r²SCAN+rVV10 shifted to the HSE06 gap predicts that K₂NbI₄Br₂ in C2/m has a n (E ∥ b, λ = 589 nm) of 2.29, an index of refraction at 589 nm for light polarized 14° from the c-axis of 2.37 and a refractive index at 589 nm in a direction 56° from the a axis of 2.56.
r²SCAN+U shifted to the HSE06 gap predicts that Li₂MnSn₃O₈ in R-3m has an ordinary index no at 589 nm (E ⊥ c) of 1.88 and an index of refraction along c at a wavelength of 589 nm of 1.85.
r²SCAN shifted to the HSE06 gap predicts that RbMnPaN₃ in P2₁/m has a refractive index at 589 nm in a direction 32° from the a axis of 2.03, an index of refraction at 589 nm for light polarized 48° from the c-axis of 2.81 and a n (E ∥ b, λ = 589 nm) of 3.01.
r²SCAN shifted to the HSE06 gap predicts that LaAl2CmO6 in Imm2 has a na(589 nm) of 2.07, a n (E ∥ b, λ = 589 nm) of 2.05 and an index of refraction along c at a wavelength of 589 nm of 2.08.
r²SCAN+rVV10 shifted to the HSE06 gap gives Sr₃Ce₂HfAs₆ in C2/m a n (E ∥ b, λ = 589 nm) of 2.95, a refractive index at 589 nm in a direction 4° from the a axis of 2.97 and a refractive index at 589 nm approximately along c* of 3.15.
r²SCAN+rVV10 shifted to the HSE06 gap gives RbCeBr₅ in C2/c an index of refraction at 589 nm for light polarized 10° from the c-axis of 2.08, a n (E ∥ b, λ = 589 nm) of 2.25 and a refractive index at 589 nm nearly parallel to a* of 2.29.
r²SCAN shifted to the HSE06 gap predicts that CsKCdF₄ in I4mm has an ordinary index no at 589 nm (E ⊥ c) of 1.49 and an index of refraction along c at a wavelength of 589 nm of 1.50.
r²SCAN+U shifted to the HSE06 gap gives Li2TiVO4 in P2/m a refractive index at 589 nm in a direction 3° from the a axis of 3.79, a refractive index at 589 nm approximately along c* of 2.08 and a n (E ∥ b, λ = 589 nm) of 3.29.